Simulation summary

Ge1 Hg1 Na2 S1 Se2 Te1 in P1 by PBEsol (remark: doubtful: the gap is so narrow that the bands may be inverted) => electron effective mass m* 0.12 m0
S4 Sn1 W1 in P2/m by rVV10 (remark: without LO-TO splitting) => maximum zone-center phonon frequency (no LO-TO splitting) 345 cm⁻¹
Cr1 Hf2 N6 Ti1 Zr2 in C2 by PBEsol+DMFT (remark: not the ground state) => calculated energy band gap 0.00 eV
Al2 As1 Sb1 in P4/mmm, +2.4% [110] uniaxial strain by PBEsol (remark: without LO-TO splitting) => maximum zone-center phonon frequency (no LO-TO splitting) 286 cm⁻¹
Cd4 Mg1 S4 Se1 in R3m, (11-20) biaxial strain, ε∥ = +2.4%, ε⊥ = 0 by DSH => calculated minimum direct band gap 2.180 eV
Ge1 Ir1 Mg1 Sc1 in F-43m by PBEsol => hole effective mass mh* harmonically averaged over directions 0.420 m0, arithmetic mean of the Voigt and Reuss shear moduli 31.71 GPa, Young's modulus (Voigt–Reuss–Hill average) 88.20 GPa, elastic stiffness c11 139.8 GPa, elastic stiffness c12 131.8 GPa
B2 Co3 Y1 in P6/mmm by HSEsol (remark: without LO-TO splitting) => maximum zone-center phonon frequency (no LO-TO splitting) 614 cm⁻¹
α-ThSi2-type lanthanum digermanide by LDA+SOC => DOS near EF (about ±0.2 eV) 0.398 states/eV per atom
Li4BaSb2 in R-3m by r²SCAN+rVV10 => enthalpy of formation -0.92 eV per atom
As2 Bi6 La3 Sb1 in C2/m, under biaxial strain of +1% in the (010) plane by MVS => calculated energy band gap 0.00 eV
Ag2TlPBr6 in R-3 by r2SCAN => V/N 31.6 Å³/atom
L12 PtPd3 in Pm-3m, under biaxial strain of -2% in the (001) plane by PET-OMat-S (machine-learned potential) => V/N 15.2 Å³/atom